shorted capacitor of tetragonal (P42/nmc) Hf0.5Zr0.5O2 (100) between RuAl(110) electrodes, 8 cation planes thick, ordered alloy, clamped to the polar phase's lattice, pseudocubic indices, fourfold axis in the plane along the polar phase's long axis, CsCl-type RuAl strained to fit the film, abrupt single-domain model, at the narrower of its two interfaces by r²SCAN+rVV10 (remark: not checked against measurements) → areal density of contacts from the film's O to the electrode's Al 8.8 per nm², shortest length of contacts from the film's O to the electrode's Al 1.81 Å, mean length of contacts from the film's O to the electrode's Al 1.91 Å, areal density of contacts from the film's O to the electrode's Ru 8.8 per nm², shortest length of contacts from the film's O to the electrode's Ru 2.19 Å, mean length of contacts from the film's O to the electrode's Ru 2.24 Å